Computed values

Q: What does r2SCAN+rVV10 give for a Cu2GeTeS2(112) slab (Imm2, orthorhombic) (remark: may be polar)?
A: The surface formation energy is 0.59 J/m².

Task: estimate the r2SCAN+rVV10 result for Ra2MnS3 (Pnma).
Answer: largest atomic magnetic moment 4.12 μB, magnetisation μ0M 0.00 T and FM stabilisation energy against the most favourable competing order -40 meV per magnetic atom

Q: What does AMSET without the carriers' screening of phonons (r2SCAN's bands fitted to HSE06's, with spin-orbit coupling) give for wakefieldite (YVO4)?
A: The μe (AMSET, 900 K) is 2 cm2/V·s, the maximum n-type power factor at 900 K (AMSET) is 2.4 μW/(cm K²), the AMSET-predicted Seebeck coefficient α at 900 K for 10¹⁹ cm⁻³ electron doping is -434 uV/K, the peak dimensionless figure of merit for electron carriers at 900 K with an assumed phonon thermal conductivity κph is 0.19, the second-best-axis μn at 900 K computed with AMSET is 2 cm2/V·s and the inverse electron lifetime due to polar phonons in the impurity-free crystal at 900 K is 678.6 per ps.

Q: What does r²SCAN give for a Sc2MoO6(100) slab (P4_2/mnm, tetragonal)?
A: The surface formation energy is 0.99 J/m².

Q: What does r²SCAN give for chalcopyrite ZnSiP2?
A: The mean linear thermal expansion coefficient at 300 K within the full quasi-harmonic approximation (r2SCAN) is 5.4 ppm/°C and the percentage of the positive CTE contribution offset by negative-Grüneisen modes at 300 K (r2SCAN) is 3 %.
When it is measured, the linear thermal expansion coefficient is 4.4 10⁻⁶/K (chalcopyrite, polycrystal, 298 K).

Q: What does r2SCAN+DMFT at 600 K with a fixed double counting, paramagnetic, with an assumed rate for phonons give for HfMn3 (I4mm, tetragonal) (double counting: fixed, bands: r2scan, kelvin: 600)?
A: The DMFT resistivity at 600 K is 105 uOhm cm and the DMFT Seebeck coefficient at 600 K is 8 uV/K.

Task: estimate the r²SCAN result for a VCr8(211) slab (I4/mmm, tetragonal).
Answer: work function 4.01 eV

Task: estimate the r²SCAN result for an Y2AlGe2Si(103) slab (Pnma, orthorhombic).
Answer: surface formation energy 0.98 J/m²

Task: estimate the r2SCAN0 result for Y2MoO6 (C2/c, monoclinic).
Answer: static εr 16.1

Task: estimate the r2SCAN+rVV10 result for In7AlAs8 (F-43m, cubic).
Answer: volume per atom 27.4 Å3/atom

Q: What does r2SCAN+rVV10 give for SrGeF6 (R-3)?
A: The density ρ is 4.05 g/cm³, the energy relative to the most stable decomposition products is 40 meV per atom and the cohesive energy Ec is 4.76 eV per atom.

Task: estimate the r2SCAN+D4 result for Sb2Se (P-3m1, trigonal).
Answer: bulk modulus B0 34 GPa

Task: estimate the HSE06+D3 result for Cd2SeS (R3m, rhombohedral).
Answer: magnetic moment per atom 0.00 μ_B/atom

Task: estimate the r2SCAN+rVV10 result for the (001) surface of TlIn5S7 (P21/m) (remark: may be polar).
Answer: surface formation energy 0.54 J/m²

Task: estimate the r2SCAN0 result for spinel CdAl2O4.
Answer: volume per atom 10.3 Å3/atom

Q: What does r2SCAN, with independent particles give for LaPd8Cu4 (I4/mmm)?
A: The film extinction coefficient at 365 nm is 3.01 and the film refractive index at 365 nm is 2.26.